Calculated properties

Within PBEsol, Al2Nb in I4/mmm (at 3 GPa) (remark: without LO-TO splitting) is found to have a maximum zone-center phonon frequency (no LO-TO splitting) of 340 cm-1.
A sheet of Si was studied in TPSS (remark: without LO-TO splitting), where its maximum zone-center phonon frequency (no LO-TO splitting) equals 591 cm-1.
A freestanding sheet of ScAsSe2Te (on the lattice of ScSbSe2Te) was studied in r2SCAN+D3(BJ) (remark: without LO-TO splitting), where its maximum zone-center phonon frequency (no LO-TO splitting) equals 250 cm-1.
RuGe in Pm-3m (+2.4% uniaxial strain along [001], other dimensions held) was studied in PET-OMat-S (machine-learned potential) (remark: without LO-TO splitting), where its maximum zone-center phonon frequency (no LO-TO splitting) equals 145 cm-1.